First-principles data

| crystal | system | method | remark | ⁷¹Ga quadrupole coupling constant (C_Q) [MHz] |
|---|---|---|---|---|
| melt-quenched amorphous InGaZnO4 (quench rate 3 K/ps) | Ga atom (bonded to 5 O; 3.41 Å from the defect) at an O vacancy holding two H (charge 0; as two H on metals; the missing O was bonded to 1 In, 1 Ga and 1 Zn; nearest metals Zn at 2.1 Å, In at 2.1 Å, Zn at 2.7 Å, Ga at 3.0 Å and Ga at 3.1 Å) | HSE06 on r²SCAN geometries | such values missed their lab check; a learned potential made the glass | 14.8 |